* triclinic KHg2VBr8 [P-1]: r²SCAN+rVV10 magnitude of ms(V) with SOC 1.79 μ_B
* Ra2LuNpO6 [Fm-3m]: DFT-r2SCAN magnitude of ms(Np) with SOC 1.69 μ_B
* orthorhombic Cu2FeSbO6 [Ibca]: r²SCAN+U magnitude of ms(Cu) with SOC 0.71 μ_B, magnitude of ms(Fe) with SOC 3.95 μ_B
* NaTl3Cu4Te2O12 [C2/m]: DFT-r2SCAN magnitude of ms(Cu) with SOC 0.65 μ_B